Simulation summary

Task: estimate the r²SCAN result for orthorhombic Y2Fe4SiGe3 (space group Amm2, no. 38) (remark: doubtful: it relaxed to a cell whose proportions differ from the given one's by over 8%).
Answer: enthalpy of mixing ΔH_mix from the I4/mmm end members YFe2Ge2 and YFe2Si2 -22.33 meV per atom, Poisson's ratio (Voigt–Reuss–Hill average) 0.273, speed of sound (longitudinal, polycrystalline) 5.559 km/s, transverse acoustic velocity v_T in polycrystalline form 3.108 km/s and Debye temperature from elastic constants 405.4 K

Task: estimate the r2SCAN+SOC result for orthorhombic TiMoPtAl3 (space group Amm2, no. 38).
Answer: density of states N(E) averaged over approximately E_F ± 0.2 eV 0.283 states/eV per atom

Task: estimate the GGA-PBEsol result for Cd4Se2STe (space group Pm).
Answer: cell volume per atom 28.6 Å³/atom

Q: What does rev-vdW-DF2 give for orthorhombic Hg2Zn3S4Se (space group Imm2, no. 44)?
A: The formation energy from the elements is -0.61 eV/atom.

Task: estimate the DFT-LDA result for TiHf4 (space group R-3m) (on the lattice of TiTa4).
Answer: density of states N(E) averaged over approximately E_F ± 0.2 eV 1.415 states/eV per atom

Task: estimate the LDA (VWN) result for monoclinic ZrRh5 (space group P2/m, no. 10).
Answer: density of states N(E) averaged over approximately E_F ± 0.4 eV 1.118 states/eV per atom

Q: What does MACE-MPA-0 (machine-learned potential) give for orthorhombic LaPd4Zn (space group Cmmm, no. 65)?
A: The lowest optical phonon frequency at Γ (imaginary shown as negative) is 49.84 cm^-1.

Task: estimate the AM05 result for monoclinic Cs4AuAgAs2 (space group C2/m, no. 12) (remark: doubtful).
Answer: conduction-band effective mass 0.40 m₀